Calculated properties

Q: What does HSE06 give for GaAlSb2 (I-42d)?
A: The calculated band gap is 1.42 eV.

Task: estimate the HSE06 result for Ga1 I4 Tl1 (P2<sub>1</sub>/c).
Answer: calculated band gap 3.42 eV

Task: estimate the HSE06 result for SbO2(OH)·H2O (Pc).
Answer: calculated band gap 4.28 eV

Q: What does HSE06 give for Ra1 Te1 (Pm-3m)?
A: The calculated band gap is 1.81 eV.

Q: What does r2SCANh give for Ca15Zn4GeO20 (P1)?
A: The calculated band gap is 3.55 eV.

Task: estimate the HSE06 result for As1 Mg6 N2 Sb1 (Pmma).
Answer: calculated band gap 1.78 eV

Q: What does r2SCANh give for Cd15 Ge8 P32 Si8 Sn1 (P-4)?
A: The calculated band gap is 0.52 eV.

Task: estimate the r2SCAN result for Mg1 Mo1 O6 Ti1 (P312).
Answer: calculated band gap 2.72 eV